Computed values

1. reaction Ir(EtCp)(CO)* → Ir(CO)* + (EtCp)* on Ir(111): harmonic transition-state theory on rev-vdW-DF2 (remark: this method missed its lab check on barriers) log10 of the forward rate constant in s⁻¹ at 200 °C 5.5, log10 of the forward rate constant in s⁻¹ at 300 °C 6.6, log10 of the forward rate constant in s⁻¹ at 400 °C 7.4, log10 of the backward rate constant in site⁻¹ s⁻¹ at 300 °C and unit coverages 9.3
2. surface reaction MoO<sub>2</sub>F<sub>2</sub>(ads) + BH<sub>2</sub>(ads) → MoO<sub>2</sub>F(ads) + BH<sub>2</sub>F(ads) on Mo(110): harmonic transition-state theory on RPBE//rev-vdW-DF2 (remark: the saddle is only one stage's, and another may be higher; DFT didn't follow the whole path) log10 k<sub>fwd</sub> (s⁻¹ per site, unit coverages) at 200 °C 3.0, log10 k<sub>fwd</sub> (s⁻¹ per site, unit coverages) at 300 °C 4.6, log10 k<sub>fwd</sub> (s⁻¹ per site, unit coverages) at 400 °C 5.8, log10 of the backward rate constant in site⁻¹ s⁻¹ at 300 °C and unit coverages 5.0
3. reaction AlH2(Me-amd)* → AlH2* + Me-amd* on Al-terminated RuAl(100), Me-amd: N,N'-dimethylacetamidinate: harmonic transition-state theory on r2SCAN+rVV10//rev-vdW-DF2 (remark: the same calculation in rev-vdW-DF2 missed its lab check on barriers; the saddle is mainly another motion than the bond's breaking) log10 of the forward rate constant in s⁻¹ at 200 °C 5.9, log10 of the forward rate constant in s⁻¹ at 300 °C 7.1, log10 of the forward rate constant in s⁻¹ at 400 °C 7.9, log10 of the backward rate constant in site⁻¹ s⁻¹ at 300 °C and unit coverages 9.2, base-10 logarithm of the reactive sticking coefficient at 300 °C 0.0
4. the reaction Ru(CH3C(O)CHC(CH2)O)* → Ru* + CH3C(O)CHC(CH2)O* on Ru(0001): harmonic transition-state theory on optB88-vdW//rev-vdW-DF2 (remark: the same calculation in rev-vdW-DF2 missed its lab check on barriers) log10 of the forward rate constant in s⁻¹ at 200 °C 7.1, log10 of the forward rate constant in s⁻¹ at 300 °C 8.0, log10 of the forward rate constant in s⁻¹ at 400 °C 8.7, log10 of the backward rate constant in site⁻¹ s⁻¹ at 300 °C and unit coverages 9.0